Simulation summary

crystal  space group  system  method  theoretical maximum gap around the Fermi energy [eV]  theoretical occupied-unoccupied gap [eV]
YInSnBr6  P312  neutral Sn interstitial, 27-atom cell  DFT-HSE06  2.049  2.049
Al5 Ga1 N8 Sc2  #8  -  r2SCAN+D3(BJ)  3.974  3.974
H6 Mg2 Ru1  #225  Mg(Ru)×, 72 atoms/cell  DFT-HSE06  3.722  3.722
Hf1 Pt1 S2 Se2  #164  -  r2SCANh  1.070  1.070